crystal, space group, case, theory, remark, result
MgZnO2 (Pmc21) with Al on 3.12% of the Zn sites (6.6×10²⁰ cm⁻³), -, "ordered alloy, periodic array of neutral dopants, at the undoped r2SCAN lattice, no spin-orbit coupling", DFT-r2SCAN, not checked against measurements, ε_F − ε_c for the undoped host with a jellium background at matched electron concentration 0.754 eV
polar orthorhombic (Pca21) Hf0.5Zr0.5O2 with Sc on 12.5% of the cation sites and compensating vacancies on 3.12% of the O sites, -, "(001) film at 0% biaxial strain, one quasi-random Hf14Zr14Sc4O62 cell, uniform polarization reversal through the tetragonal structure", r2SCAN+rVV10, not checked against measurements, "polarization reversal barrier 26.4 meV per formula unit; ΔE(reversed − initial), same dopant site occupancy 7.8 meV per formula unit; half of the polarisation reversal 2P_s along the c-axis 42.1 μC/cm²"
c-boron nitride, -, "oxygen dopant on a nitrogen site paired with hydrogen in an interstitial position, charge 0, C3v symmetry, local vibrational mode: the highest of 2, mainly a stretch of B-H", PBEsol at r2SCAN's lattice, -, harmonic vibrational frequency 2925 cm⁻¹
amorphous 3:1:1 indium-gallium-zinc oxide, -, "Zn atom (bonded to 4 O; 2.35 Å from the defect) at an O vacancy (charge 0; the missing O was bonded to 2 In and 2 Zn; nearest metals In at 1.6 Å, In at 1.8 Å, Zn at 2.3 Å, Zn at 2.5 Å and Zn at 3.2 Å)", DFT-r2SCAN, "such values missed their lab check; a learned potential made the glass; includes a lasting rearrangement of the glass; the sign means little, as η is near 1", C_Q(⁶⁷Zn) 23.5 MHz; EFG asymmetry parameter η 0.95
elementary step SiClCH3* → CH3* + SiCl* on Ti5Si3(0001) with mixed Si/Ti termination, -, -, RPBE//rev-vdW-DF2, not checked against measurements; the program warned about an electronic state, reaction energy for separately adsorbed reactants and products 0.03 eV
Zr adatom at a close-packed Ni(100) step, -, -, RPBE, "the adatom is metastable, as it's lower once it enters or rearranges the surface", energy at the lower step edge relative to the terrace -0.589 eV
interstitial O near the interface of HfO2/SiO2 on Si0.75Ge0.25(001) strained to Si, -, "0.0 Å into the Si0.75Ge0.25 from interface 1, the upper (001) face of Si0.75Ge0.25 against SiO2, bonded to 2 Si at charge 0, bonded to 2 Si at charge -2", DFT-r2SCAN, one site in one model; its rebonding leaves an atom further out short of a bond; the defect moves or rebonds away from this site; not converged with the cell's size; the same calculation in HSE06 missed its lab check, defect effective U parameter centered on charge state -1 -1.86 eV
clean Ru(0001) surface, -, "N atom (bonded to 2 C and Si; one of 2 alike) of intact adsorbed SiH2(NEt2)2, θ = 0.63 nm⁻²", RPBE ΔSCF on r2SCAN+rVV10 geometries, "not checked against measurements; at best metastable, as a reacted form is lower", "core-level N 1s binding-energy shift (relative to N bonded to 2 C and Si in gaseous SiH2(NEt2)2, after adding the adsorbate-free surface's work function) -0.27 eV"
ordered Hf0.5Zr0.5O2, Pc, "rhodium dopant on a hafnium site, polar orthorhombic phase, Hf and Zr on alternating (001) planes, +1 charge state, spin S = 1, ≈C1 symmetry", PBEsol on HSE06 geometries, -, sum of Hf atomic spin populations 0.01 electrons; sum of O atomic spin populations 0.99 electrons; sum of Rh atomic spin populations 0.98 electrons; sum of Zr atomic spin populations 0.02 electrons
ZrC, Fm-3m, Ni migration by the interstitial mechanism, DFT-r2SCAN, -, QTAIM (Bader) net atomic charge of Ni at the saddle point -0.16 e; Ni magnetic moment at the saddle point 0 Bohr magnetons; relaxation volume at the saddle point 16.3 Å^3; shortest Ni-C interatomic distance at the saddle point 1.82 angstrom; shortest Ni-Zr interatomic distance at the saddle point 2.12 angstrom
monoclinic HfO2, P21/c, "Al on Hf's site next to interstitial Cu, charge +3, spin 1/2, about C1 symmetry, nucleus: O with 1 Cu at 1.80 Å, 1 Al at 2.18 Å and 2 Hf at 2.23 to 2.36 Å, 2.61 Å from the atom with the most spin", DD-PBE0 on HSE06 geometries, -, isotropic hyperfine interaction with the oxygen-17 nucleus -3.83 MHz; anisotropic ¹⁷O hyperfine coupling constant b (A∥ = a + 2b) -5.08 MHz; eQV_zz/h at the ¹⁷O nucleus -6.91 MHz; ∫(ρ↑ − ρ↓) dV over the atom's Voronoi cell 0.028 electrons
clean Mo(110) surface, -, "surface Mo atom (bonded to 10 Mo, and to 2 C and Ni of the adsorbate; 0.2 Å above the adsorbate-free surface's top heavy atom; one of 3 alike) beside intact adsorbed NiCp2, θ = 0.89 nm⁻²", PBEsol ΔSCF on r2SCAN+rVV10 geometries, "its lab check passed, but had no case like this; partly dissociated, with a bond stretched by over 18%; at best metastable, as a reacted form is lower", "Mo 3d5/2 binding energy (referenced to the Fermi level, calibrated to one measured line) 227.83 eV; binding energy offset of the molybdenum 3d5/2 photoemission peak from the substrate's own peak -0.07 eV"
beryllium oxide, P63mc, "decohesion between adjacent (0001) planes, wz, stepped separation surface, lateral cell 5.39 Å by 5.39 Å, 60° between the in-plane vectors", HSE06 on r2SCAN geometries, not checked against measurements; may depend on the slab's thickness; may be of another magnetic state, "relaxed W_sep (two-surface total, lowest-energy r2SCAN geometry found) 4.30 J m-2"
4H-silicon carbide, P63mc, "phosphorus dopant on a carbon site paired with a carbon interstitial, cubic-like C lattice site (k), N↑ − N↓ = 0 at charge +3 and 1 at charge +2 (moments in μB), local-minimum but not lowest-energy structure at charge +3", DFT-r2SCAN, it has rearranged away from the named sites; the pair isn't bound at some charges; one vibration describes it poorly; one charge would lose its carrier to a band; such values missed their lab check, "Huang–Rhys factor on the q = +3 potential energy surface, starting from the q = +2 structure 14; effective harmonic phonon energy of the q = +3 potential energy curve in the +3/+2 configuration coordinate diagram 36 meV; Huang–Rhys factor on the q = +2 potential energy surface, starting from the q = +3 structure 11; effective harmonic phonon energy of the q = +2 potential energy curve in the +3/+2 configuration coordinate diagram 58 meV"
antipolar orthorhombic (Pbca) Hf0.5Zr0.5O2 with Ta on 12.5% of the cation sites and N on 6.25% of the anion sites, -, "stress-free, one quasi-random Hf14Zr14Ta4O60N4 cell", r2SCAN+rVV10, -, CN_eff(N) 3.8; mean bond length at N sites 2.105 angstrom; CN_eff(O) 3.4; mean bond length at O sites 2.133 angstrom
reaction Cu(CH3)* → Cu* + CH3* on Al/Cu-terminated θ-CuAl2(101), -, -, harmonic transition-state theory on rev-vdW-DF2, this method missed its lab check on barriers, log10(k_f/s⁻¹) at 200 °C 12.4; log10(k_f/s⁻¹) at 300 °C 12.5; log10(k_f/s⁻¹) at 400 °C 12.5; base-10 logarithm of the per-site reverse rate constant in s⁻¹ at 300 °C and unit coverages 9.9
diamond (carbon), -, "nickel on a lattice site, charge 0, spin 1, about C3v symmetry, nucleus: C with 4 C at 1.52 to 1.55 Å, 2.47 Å from the atom with the most spin, mean of 3 alike", DFT-HSE06, -, ¹³C hyperfine tensor eigenvalue with the smallest absolute value -5.31 MHz; intermediate-magnitude principal value of the ¹³C hyperfine tensor -6.96 MHz; principal ¹³C hyperfine coupling constant of largest magnitude -7.36 MHz; core-polarization correction to the ¹³C Fermi-contact hyperfine coupling 0.74 MHz
AlSb (F-43m) with 6.25% of the Al atoms replaced by Sn (1.1×10²¹ cm⁻³), -, "neutral dopant superlattice, r2SCAN+rVV10 cell parameters of the undoped host", DFT-r2SCAN, not checked against measurements, average linear lattice expansion if the cell were free to relax 0.494 %; fractional lattice constant change divided by dopant number density 4.62 Å^3; calculated band gap change due to dopant-induced lattice strain alone 0.020 eV
ditungsten nitride, I41/amd, "freestanding (100) thin film (t = 0.43 nm), conduction along [010] at 300 K, 2 atomic planes thick", PBEsol on rescaled r2SCAN geometries, not checked against measurements, ballistic-limit G/W (chemical potential shift Δμ = -0.2 eV) 6.53 G₀/nm; ballistic-limit G/W (chemical potential shift Δμ = -0.1 eV) 6.26 G₀/nm; ballistic-limit G/W (chemical potential shift Δμ = +0.1 eV) 5.43 G₀/nm; ballistic-limit G/W (chemical potential shift Δμ = +0.2 eV) 4.50 G₀/nm
MgZnO2 in space group Pmc2₁ doped to 2.6×10²¹ cm⁻³ with Nb on the Mg sublattice (12.5% of sites), -, "ordered alloy phase, periodic dopants in the neutral charge state, undoped r2SCAN lattice vectors, spin-orbit effects omitted", LAK on r2SCAN geometries, not checked against measurements; one dopant per cell can't show mixed charge states, free-electron-to-donor ratio n/N_D 1
wurtzite aluminum nitride, -, "osmium dopant on an aluminum site, charge -1, spin 1, about C3v symmetry, nucleus: Al with 4 N at 1.82 to 1.90 Å, 3.14 Å from the atom with the most spin, mean of 6 alike", PBEsol on HSE06 geometries, the isotropic part lacks core polarization, isotropic component of the aluminum-27 hyperfine interaction 12.6 MHz; ²⁷Al anisotropic hyperfine constant b (A∥ = a + 2b) -0.82 MHz
product complex in the WBr4 + GeH3Br abstraction channel of the gas-phase WBr5 + GeH3 reaction, -, total spin 1, ωB97X-D3(BJ), -, ΔS with respect to the free reactants at 298 K and 1 bar -149.6 J/(mol K); overall charge on the first reactant's atoms by Hirshfeld (stockholder) partitioning -0.21 e; total spin population on the atoms of the first reactant 1.99
"gas-phase ligand-exchange intermediate (reactants SnCl2 + AlH(CH3)2, products SnHCl + Al(CH3)2Cl)", -, "2S+1 = 1, both reactant-side and product-side bonds present", ωB97X-D3(BJ), -, d(Al–Cl) for the bond formed by the reaction 2.29 angstrom; Al-Cl Mayer bond order (bond formed by the reaction) 0.64
polar orthorhombic (Pca21) ZrO2, -, "clamped to the polar phase's (011) plane at -3% biaxial strain, in its own lowest orientation", r2SCAN+rVV10, -, CN_eff(Zr) 6.8; mean bond length at Zr sites 2.127 angstrom; CN_eff(O) 3.4; mean bond length at O sites 2.126 angstrom
rutile GeO2 (P42/mnm) with F on 2.08% of the O sites (1.5×10²¹ cm⁻³), -, "periodic array of neutral dopants, at the undoped r2SCAN lattice, no spin-orbit coupling", HSE06 on r2SCAN geometries, this method missed its lab check, "calculated carrier-induced bandgap shift at matched electron density (undoped host, uniform neutralising background) -0.132 eV; optical bandgap increase of the undoped host with as many excess electrons in a homogeneous neutralizing background 1.462 eV; optical mass of the pristine host at the same free-electron density with compensating jellium 0.455 m₀; unscreened plasma frequency of the undoped host with the same number of electrons in a jellium background 2.13 eV"
hafnium silicate, I41/amd, "zinc dopant on a hafnium site, M_tot = 0 μ_B at q = 0, M_tot = 1 μ_B at q = -1, metastable state at q = -1", HISS, one charge is never the lowest (negative U), ΔQ (0/-1) 6.39 amu^½ Å; maximum atomic displacement between charge states 0 and -1 0.91 angstrom
Zr-O bond breaking by HF2⁻(aq) in ZrO2 modeled as a Zr(OH)F2-OZr(OH)3 cluster, -, "3 extra explicit H2O, [etchant] = 1 M, incoming ligand coordinates to the metal first", ωB97M-V/SMD//B3LYP-D4, "this method missed its lab check; includes the metal's uptake of water; the metal may hold too few waters; forms with a further bridge, which can be much lower, were left out", ΔG of the product complex vs. separated reactants (25 °C) -157.7 kJ/mol
"surface reaction HCN_ads → CN_ads + H_ads on RuAl(110), Al/Ru termination", -, -, r2SCAN+rVV10//rev-vdW-DF2, the same calculation in rev-vdW-DF2 missed its lab check; the slab's lower magnetic state isn't used, E_a from the adsorbed reactant 1.03 eV; saddle-point energy with respect to the gaseous reactant -1.56 eV
B1 magnesium oxide, -, "boron dopant on a magnesium site paired with a titanium dopant on a magnesium site, charge +3, Cs symmetry, local vibrational mode: the 2nd highest of 4", HSE06 at r2SCAN's lattice, "its lab check passed, but had no case like this", harmonic vibrational frequency 1179 cm⁻¹
silicon, P63/mmc, "hexagonal-diamond structure, in tension along [10-10], other stresses relaxed", DFT-r2SCAN, not checked against measurements, engineering strain at the peak of the tensile stress–strain curve 22.5 %
gas-phase reaction Mo(MeCp)(CO)(NO) + Si(OH)(OSiH3)3 → MoH(OSi(OSiH3)3)(MeCp)(CO)(NO), -, second reactant: a molecular model of a lone silanol; surface modeled: silica, ωB97M-V//ωB97X-D3(BJ), not checked against measurements, H(TS) − H(separated reactants) at 298 K on the singlet (S = 0) surface -31.5 kJ/mol
polar orthorhombic (Pca21) HfO2 with Y on 6.25% of the cation sites and compensating vacancies on 1.56% of the O sites, -, "(111) film at 0% biaxial strain, one quasi-random Hf30Y2O63 cell, lowest unconstrained path found for polarization reversal in 32 formula units", r2SCAN+rVV10, -, V_TS per cation 34.06 Å^3; calculated band-gap energy (at the transition state) 4.2 eV